| Crystal | Space group | System | Method | Remark | Result |
|---|---|---|---|---|---|
| GeSb4S7 | P-3m1, No. 164 | - | r²SCAN+rVV10 | - | harmonic average of the effective mass of holes over crystal directions 0.574 m_e |
| AlTeS | P21/c, No. 14 | - | revTPSS | doubtful | DOS within ~0.4 eV of EF 0.192 states/eV per atom |
| WSi | P213 | +4.5% uniaxial strain along [111] | HSE12 | - | DOS within ~0.2 eV of EF 0.347 states/eV per atom |
| ordered In1.25Ga0.25Al0.5NSb | Pm, No. 6 | - | PET-MAD-S 1.6 (machine-learned potential) | - | compression modulus 67 GPa |